Task: estimate the DFT-r2SCAN result for ZnSiAsP (Cc) (remark: signs depend on the cell's orientation).
Answer: electrooptic constant r53 0.17 pm/V, electrooptic constant r31 0.15 pm/V, electrooptic constant r62 0.15 pm/V and electrooptic constant r33 -0.02 pm/V